Simulation summary

Within HSE06 hybrid DFT, the point defect Cu(C) in C in Fd-3m (charge -1, spin 1, about C2v symmetry, nucleus: Cu with 8 C at 1.76 to 2.49 Å, part of the defect and with the most spin) (remark: transition-metal guests' couplings missed their lab check; the orbital term is left out, and may be large) is found to have an anisotropic part (A∥ − A_iso)/2 of the ⁶³Cu hyperfine interaction of -54.0 MHz. Cu(Zn)–F(O) in ZnO (charge +1, spin 1/2, about Cs symmetry, nucleus: Cu with 3 O at 1.87 to 1.90 Å, part of the defect and with the most spin) was studied in DD-PBE0 on HSE06 geometries (remark: transition-metal guests' couplings missed their lab check; the orbital term is left out, and may be large), where its anisotropic part (A∥ − A_iso)/2 of the ⁶³Cu hyperfine interaction equals -276 MHz.